First-principles data

ordered Cd₀.₂₅Zn₀.₇₅O (space group Cm) by r²SCAN → average nearest-neighbor distance at the 4-coordinate Cd site 2.166 Å